Computed values

[RPBE] Co substituting for Al at the Σ5 (210)[001] symmetric tilt grain boundary in NiAl with the CsCl structure, Γ = 1/0.73 atoms/nm² (remark: not checked against measurements): E_seg at the most stable segregation site, relative to a substitutional site in bulk NiAl (negative if bound) = -0.39 eV